- rhombohedral AuRhS2 (R-3m), T/K = 600: r²SCAN lattice thermal conductivity 12 W/(m K), isotopically pure lattice thermal conductivity 12 W/(m K), lattice thermal conductivity in 100 nm grains 7.5 W/(m K), lattice thermal diffusivity 5.8 mm²/s, isochoric heat capacity 2.11 MJ/(m³ K), heat capacity weighted anharmonic linewidth percent of frequency 2.2
- rhombohedral O6RhSc3 (R-3), T/K = 300: r²SCAN lattice thermal conductivity (a) 17 W/(m K), lattice thermal conductivity (b) 17 W/(m K), lattice thermal conductivity (c) 16 W/(m K)
- WC-type NTa, T/K = 600: r²SCAN (remark: metallic, and in good metals electrons carry most of the heat; the lattice part leaves out scattering by electrons, so may be too high) lattice thermal conductivity 300 W/(m K), isotopically pure lattice thermal conductivity 300 W/(m K), lattice thermal conductivity in 100 nm grains 75 W/(m K), lattice thermal diffusivity 85 mm²/s, isochoric heat capacity 3.54 MJ/(m³ K), heat capacity weighted anharmonic linewidth percent of frequency 0.17
- Ba2ScAsO6 (Fm-3m), at 600 K: r²SCAN lattice thermal conductivity 4.8 W/(m K), isotopically pure lattice thermal conductivity 4.9 W/(m K), lattice thermal conductivity in 100 nm grains 3.6 W/(m K), lattice thermal diffusivity 1.6 mm²/s, isochoric heat capacity 3.04 MJ/(m³ K), heat capacity weighted anharmonic linewidth percent of frequency 4.1
- ClK, T/K = 300: r2SCAN+rVV10 lattice thermal conductivity 6.9 W/(m K), isotopically pure lattice thermal conductivity 7.0 W/(m K), lattice thermal conductivity in 100 nm grains 5.8 W/(m K), lattice thermal diffusivity 5.2 mm²/s, isochoric heat capacity 1.32 MJ/(m³ K), heat capacity weighted anharmonic linewidth percent of frequency 2.9 [measured: thermal conductivity = 7 W/(m K) (273 K)]
- wolframite-type MoNiO4 (P2/c), T/K = 300: r2SCAN+U lattice thermal conductivity 8.6 W/(m K), isotopically pure lattice thermal conductivity 8.8 W/(m K), lattice thermal conductivity in 100 nm grains 6.2 W/(m K), lattice thermal diffusivity 3.0 mm²/s, isochoric heat capacity 2.88 MJ/(m³ K), heat capacity weighted anharmonic linewidth percent of frequency 1.9
- β-BrNZr, T/K = 600: r2SCAN+rVV10 lattice thermal conductivity (a) 9.1 W/(m K), lattice thermal conductivity (b) 9.1 W/(m K), lattice thermal conductivity (c) 0.89 W/(m K)
- tetragonal Ga2Te4Zn (I-42m), T/K = 300: r2SCAN+rVV10 lattice thermal conductivity (a) 6.9 W/(m K), lattice thermal conductivity (b) 6.9 W/(m K), lattice thermal conductivity (c) 5.1 W/(m K)
- monoclinic MgO4W (P2/c), T/K = 300: r²SCAN lattice thermal conductivity (a) 7.6 W/(m K), lattice thermal conductivity (b) 6.1 W/(m K), lattice thermal conductivity (c) 6.5 W/(m K)
- orthorhombic Ba2C2F3O6Y (Pbcn), T/K = 300: r²SCAN lattice thermal conductivity 1.6 W/(m K), isotopically pure lattice thermal conductivity 1.7 W/(m K), lattice thermal conductivity in 100 nm grains 1.4 W/(m K), lattice thermal diffusivity 0.76 mm²/s, isochoric heat capacity 2.15 MJ/(m³ K), heat capacity weighted anharmonic linewidth percent of frequency 3.1
- L10-ordered IrMn, T/K = 600: r²SCAN (remark: metallic, and in good metals electrons carry most of the heat; by PBEsol, their part is 78 W/(m K) at 300 K; the lattice part leaves out scattering by electrons, so may be too high) lattice thermal conductivity 8.0 W/(m K), isotopically pure lattice thermal conductivity 8.0 W/(m K), lattice thermal conductivity in 100 nm grains 6.0 W/(m K), lattice thermal diffusivity 2.7 mm²/s, isochoric heat capacity 3.00 MJ/(m³ K), heat capacity weighted anharmonic linewidth percent of frequency 1.7
- half-Heusler BiNdPd, T/K = 300: r2SCAN+rVV10 lattice thermal conductivity 5.2 W/(m K), isotopically pure lattice thermal conductivity 5.3 W/(m K), lattice thermal conductivity in 100 nm grains 3.5 W/(m K), lattice thermal diffusivity 3.4 mm²/s, isochoric heat capacity 1.55 MJ/(m³ K), heat capacity weighted anharmonic linewidth percent of frequency 0.88